Computed values

We ran r2SCAN meta-GGA on AsIn (F-43m) (under (111)[1-10] shear, all other stress components relaxed) and found that its d(In–As) of the most stretched bond at shear strain γ = 38.5% is 2.743 Å.